## delafossite CuAlO2 (space group R-3m), Ti substituting for Al (TiAl), 1 in 16
HISS results
calculated highest occupied to lowest unoccupied eigenvalue gap: 3.698 eV
total spin moment per cell: 1 μ_B
largest atomic spin magnetic moment: 0.777 μ_B

## M-type GdTaO4 (space group C2/c), Sn substituting for Ta, 1 in 4
RS-DDH results
calculated largest energy gap near the Fermi level: 4.772 eV
calculated highest occupied to lowest unoccupied eigenvalue gap: 0.544 eV
total spin moment per cell: 27 μ_B
largest atomic spin magnetic moment: 6.935 μ_B

## Al3 As6 Ga1 In2 (space group P3m1)
r²SCAN results
unit cell dimension a: 4.112 Å
length of lattice vector c: 20.18 Å

## La4Zn2In (space group R-3m)
r²SCAN results
calculated band gap Eg: 0.0 eV

## Fe5 Ga1 P1 (space group P4/mmm)
r²SCAN results
electronic density of states near the Fermi level (within about 0.4 eV): 0.558 states/eV per atom
near-EF spin polarization: -15.72 %
largest atomic spin magnetic moment: 2.632 μ_B

## Ga2 Pt9 Ta1 (space group P4/mmm), neutral N interstitial defect (N_i), 24-atom cell
v2-sregTM results
electronic density of states near the Fermi level (within about 0.4 eV): 0.449 states/eV per atom

## Al5 Cu3 Pt4 Ta2 Ti2 (space group Fmm2)
r²SCAN results
Cu–neighbour distance averaged over the 12 closest atoms: 2.749 Å

## Co2 Fe3 Ni6 Pt1 (space group Pm)
GGA-PBEsol results
magnetization M: 1.3 Bohr magnetons per atom

## Bi4SnSiO10 (space group Cm)
GW (G0W0 from HSE06) results
calculated band gap Eg: 3.9 eV

## Ca2 Cu1 Mg2, slab model of the (11-20) surface, about 8 Å thick (on the ordered crystal's own axes), with Sr for the outermost Ca
AM05 results
electronic density of states near the Fermi level (within about 0.2 eV): 0.807 states/eV per atom

## Ti4CuGaN2 (space group P-6m2), neutral Ga-on-N antisite, 32-atom cell, from the pure elements
r²SCAN results
defect formation enthalpy ΔHf: 7.8 eV

## Ga6Se5S (space group P3m1), neutral Ga vacancy (site 6 of 6), 36-atom cell
r2SCAN+D3(BJ) results
calculated largest energy gap near the Fermi level: 0.477 eV
calculated highest occupied to lowest unoccupied eigenvalue gap: 0.000 eV

## MgCd4Se2Te3 (space group R3m), (11-20) surface, 4.5 Å film
HSE03 results
calculated direct band gap: 2.702 eV

## Nb1 S1 Se7 W3 (space group Pm), neutral vacant W site (VW) (site 1 of 3), 24-atom cell
optB88-vdW results
remark: doubtful: the cell, or its vacuum, may be too small for this result
electronic density of states near the Fermi level (within about 0.4 eV): 0.202 states/eV per atom

## Ce1 Cl6 Cs2 (111) surface (space group Fm-3m), 12.2 Å film
r²SCAN results
ionization energy: 7.4 eV

## C6 Fe1 N6 Pb2 (space group P-3)
rVV10 results
calculated direct band gap: 3.154 eV

## Hf4 Ni1 Pd3 Ti4 (space group Pm)
r²SCAN results
Ni–neighbour distance averaged over the 9 closest atoms: 2.726 Å
Pd–neighbour distance averaged over the 9 closest atoms: 2.793 Å

## O4 Sn2 Ti1 (space group P42/mbc), As substituting for Ti (AsTi), 1 in 4
SevenNet-0 (machine-learned potential) results
ΔE_sub: 6.5 eV

## MgHfZrZn (space group P4mm)
r²SCAN results
unit cell dimension a: 3.119 Å
length of lattice vector c: 8.289 Å
calculated density: 7.403 g cm⁻³
mean NN distance: 2.920 Å
shortest interatomic contact: 2.807 Å

## Hg3 Se2 Te3 Zn2 (space group Cm), neutral antisite Hg on the Zn sublattice (HgZn) (next to 2 Se and 2 Te), 30-atom cell
GGA-PBEsol results
calculated highest occupied to lowest unoccupied eigenvalue gap: 0.000 eV

## Ba1 Ca1 Ga2 Pt2 (11-20) surface (space group P-3m1), 4.4 Å film
vdW-DF results
remark: doubtful: it includes the strain energy of another functional's geometry
surface energy per unit area: 0.8 J/m²

## O4 Sb1 Sc1 (space group I41md), neutral antisite Sc on the Sb sublattice (ScSb), 24-atom cell, from the pure elements
GGA-PBEsol results
defect formation enthalpy ΔHf: -1.8 eV

## ordered InSe0.5S0.5 (space group P-6m2)
LDA results
remark: doubtful: it includes the strain energy of another functional's geometry
E_f: -0.5 eV atom⁻¹

## Pt2Ni2GeSi (space group P4mm), neutral Ni-on-Pt antisite (next to 1 Ge, 4 Ni, 4 Pt and 4 Si), 24-atom cell
r²SCAN results
electronic density of states near the Fermi level (within about 0.4 eV): 0.215 states/eV per atom

## SrZnF4 (space group C2/c), Lu substituting for Sr, 1 in 4
r²SCAN results
ΔE_sub: 1.1 eV

## Mg2 O3 Zn1 (space group Cmmm), Cd substituting for Mg (CdMg) (site 1 of 3), 1 in 16
r²SCAN results
unit cell dimension a: 4.256 Å
unit-cell parameter b: 12.76 Å
length of lattice vector c: 4.251 Å
⟨dNN⟩ (dopant site, 6-fold coordination): 2.248 Å
atomic volume change ΔΩ/Ω0: 1.802 %

## O1-NiO2 (space group P-3m1), In substituting for Ni, 1 in 9
r2SCAN+rVV10 results
total spin moment per cell: 1 μ_B
largest atomic spin magnetic moment: 0.163 μ_B

## Mg1 Na1 O2 Rb1 (space group C2/c)
HSE06 results
atomic volume: 16 Å3/atom

## ordered GaP0.25Sb0.75 (space group P-43m)
rMS-RPBEl results
atomic volume: 27 Å3/atom

## Au3Sn4, (100) film, about 8 Å thick (on the ordered crystal's own axes), with In for the outermost Sn
HSE06 results
work function φ: 4.1 eV

## Hf1 Se5 (space group Cmcm), neutral vacant Se site (VSe) (6-fold site), 36-atom cell, Hf-rich
HSE06+D3(BJ) results
remark: doubtful: it includes the strain energy of another functional's geometry
defect formation enthalpy ΔHf: 0.6 eV

## Co2 Ir1 Ti1 (space group P4/mmm), Hf substituting for Ti (HfTi), 1 in 8
r²SCAN results
electronic density of states near the Fermi level (within about 0.4 eV): 1.006 states/eV per atom